First-principles data

Task: estimate the optB86b-vdW result for HfGe₃O₈ in P1̄ (P1̄ chemical order, 41% hetero-pairs) (remark: doubtful: it includes the strain energy of another functional's geometry).
Answer: relative energy E_rel (reference: P2 ordering) -0.689 meV/atom

Q: What does PBEsol give for ordered In₀.₅Al₀.₂₅Ga₀.₂₅P₀.₅As₀.₅ in Ima2?
A: The relative energy E_rel (reference: P2 ordering) is 6.262 meV/atom.